| Crystal | System | Functional | Remark | E<sub>B</sub>(W 4f7/2) (E<sub>F</sub> = 0, calibrated to one experimental line) [eV] | Binding energy offset of the tungsten 4f7/2 photoemission peak from the substrate's own peak [eV] |
|---|---|---|---|---|---|
| adsorbate-free W (110) facet | surface W atom (bonded to 10 W, and to C of the adsorbate; 0.1 Å above the adsorbate-free surface's top heavy atom; one of 2 alike) beside intact adsorbed 3-hexyne, coverage 0.88 per nm² | PBEsol ΔSCF on r2SCAN+rVV10 geometries | its lab check passed, but had no case like this | 31.34 | -0.05 |